At the DFT (r2SCAN) level, Ba₂Cu(PO₄)₂ (C2/m) (at 600 K) shows a percentage ratio of third-order to harmonic forces under classical thermal sampling of 21, a four-phonon scattering as a percentage of all scattering of heat-carrying phonons of 25 and a tunnelling contribution as a percentage of thermal conductivity of 19.